Calculated properties

1. Ba2CaO6Se (No. 225): AM05 heat of formation -2.3 eV/atom